Computed values

compound  space group  system  theory  remark  result
VS2  R3m  on the lattice of TaS2  r2SCAN+D3(BJ)  -  N(E) within ~0.2 eV of EF 0.246 states/eV per atom; spin polarisation in the vicinity of the Fermi level 93.50 %; largest local spin magnetic moment μ_spin 1.188 Bohr magnetons
ordered Mg0.4Cd0.6Se0.6Te0.4  R3m  (10-10) biaxial strain, ε∥ = -4.5%, ε⊥ = 0  PBEsol  doubtful: the gap is so narrow that the bands may be inverted  electron band mass 0.09 m₀